Calculated properties

MgCd3SSe3 [Cm] was studied in PBEsol, where its hole mass (harmonic mean over directions) equals 0.287 m_e, its shear modulus (Hill average) equals 15.20 GPa, its Young's modulus (Hill average) equals 41.59 GPa, its Poisson's ratio (Hill average) equals 0.368 and its longitudinal speed of sound in a polycrystal equals 3.856 km/s.